DFT results

With DFT (r2SCAN), we obtain for Hf3Ag2AuZn6 in No. 71 a V/N of 16 Å³ per atom.